Computed values

r2SCAN+rVV10 predicts that one fluorine atom on suspended defect-free monolayer 1H-WSe2 (as landed) (remark: within the noise) has a harmonic vib. freq. of the guest (2nd highest, frozen host) of 88 cm⁻¹ and an ω_harm of the guest (3rd highest mode, frozen sheet) of 57 cm⁻¹. r2SCAN+rVV10 gives one Ne atom on free-standing graphene with a divacancy whose 4 rim atoms each carry one H (at the penetration transition state) a harmonic frequency of the adsorbate's highest mode (frozen substrate) of 433 cm⁻¹, a harmonic vib. freq. of the guest (2nd highest, frozen host) of 386 cm⁻¹ and an imaginary frequency along the path in the rigid-sheet approximation of 142 cm⁻¹.